Formula; Symmetry; Functional; Calculated minimum direct band gap [eV]
orthorhombic K2PdSe10; Pbam, #55; HSE; 1.84